Computed values

compound  space group  functional  excess of the least direct gap over the band gap by DD-r2SCANH [eV]
InMg2AgS4  Pmn2_1  DD-r2SCANH with spin-orbit coupling  0.00